{"formula": "4H-carborundum", "case": "Os replacing Si, on the quasi-cubic site of Si, net spin 1 μB at charge +1 and 0 μB at charge 0, in a metastable form at charge 0", "xc": "HISS", "remark": "such values missed their lab check", "E_em^vert (e⁻ capture, initial q = +1) [eV]": 2.08, "vertical optical ionization energy, electron to the conduction band, initial charge state 0 [eV]": 2.62, "classical (Franck-Condon) emission energy for radiative hole capture at charge 0 [eV]": 1.06, "vertical optical ionization energy, hole to the valence band, initial charge state +1 [eV]": 1.60}
{"formula": "columbium (Nb)", "sg": "Im-3m, cubic", "case": "freestanding 0.7-nm-thick (110)-oriented thin film, 3 atomic layers", "xc": "r²SCAN", "relaxed interlayer distance between layers 1 and 2 from the top [angstrom]": 2.281, "relaxed interlayer distance between layers 2 and 3 from the top [angstrom]": 2.281}
{"formula": "an isolated pair of neutral K and Ba atoms", "case": "lowest electronic state found, classical scattering by the repulsive part of the potential, by centre-of-mass energy", "xc": "scalar-relativistic Hartree-Fock", "remark": "not checked against measurements", "momentum-transfer cross section at 100 eV [Å²]": 5.43, "momentum-transfer cross section at 300 eV [Å²]": 3.08, "momentum-transfer cross section at 1000 eV [Å²]": 1.48, "momentum-transfer cross section at 3000 eV [Å²]": 0.726}
{"formula": "F_i in a-In-Ga-Zn-O (In:Ga:Zn = 2:3:1)", "case": "mean over sites, Fermi level at the conduction band minimum, against ½F2", "xc": "DD-PBE0", "remark": "a learned potential made the glass; not checked against measurements", "E_form, charge state -1 [eV]": -3.64}